DFT results

Compound, Space group, System, Functional, Remark, Result
"aminated monoclinic HfO₂(001) (bridging NH₂: 3.8 nm⁻², bridging OH: 3.8 nm⁻²)", -, "C atom (in C8H25N4Sn; bonded to 3 H and N; 1.7 Å above the adsorbate-free surface's top heavy atom; one of 6 alike) of reacted Sn(NMe2)4 (turned into C8H25N4Sn (with H from the slab, on Hf and N)), coverage 0.95 per nm²", r2SCAN ΔSCF on r2SCAN+rVV10 geometries, "not checked against measurements; the surface is metastable, as it has a lower form; other products may be lower", "XPS chemical shift of C 1s relative to carbon bonded to 3 H and N in gaseous tetrakis(dimethylamino)tin -1.34 eV; initial-state contribution to ΔE_B(C 1s), referenced to the C site with one N and 3 H neighbors in Sn[N(CH3)2]4(g) -0.06 eV; ΔE_FS(C 1s) relative to C bonded to 3 H and N in gaseous Sn(NMe2)4 -1.28 eV"
4H-carborundum, #186, "C_Si-Mg_Si, 4H polytype, charge -2, on the Si site with 4 C at 1.88 to 1.89 Å, atom: C with 3 Si at 1.80 to 1.81 Å and 1 Mg at 2.08 Å, 2.1 Å from the defect", r2SCAN ΔSCF, such values missed their lab check, C 1s BE shift referenced to the same crystallographic site in the pristine host -2.04 eV; C 1s core-level shift with respect to the site-averaged pristine bulk value -2.06 eV; initial-state C 1s binding-energy shift with respect to the corresponding site in the pristine crystal -2.03 eV; final-state relaxation contribution to the C 1s BE shift from the perfect-lattice value at the same site -0.01 eV
pristine β-Si₃N₄(0001), -, "C atom (in C3H7O; bonded to 3 H and C; C-C 1.52 Å) of reacted iPrOH (split into C3H7O (on Si) and H (on N)), coverage 0.67 per nm²", HSE06 ΔSCF on r2SCAN+rVV10 geometries, "not checked against measurements; the surface is metastable, as it has a lower form; other products may be lower", "C 1s chemical shift with respect to C bonded to 3 H and C in isopropyl alcohol vapor, averaged over 2 atoms -0.59 eV"
"diamond(100)-2×1, clean, symmetric-dimer model", -, "C atom (in C5H7O2; bonded to H and 2 C, and to C of the surface) of reacted acetylacetone (enol) (split into C5H7O2 (on C) and H (on C)), coverage 0.99 per nm²", PBEsol ΔSCF on r2SCAN+rVV10 geometries, not checked against measurements; other products may be lower, ΔE_B(C 1s) relative to gas-phase acacH (C bonded to H and 2 C) 0.26 eV